DFT results

[r²SCAN+U] Cu₃NiO₆ [P-3m1] (remark: the magnetic order is undecided): magnetization M = 0.10 μB per atom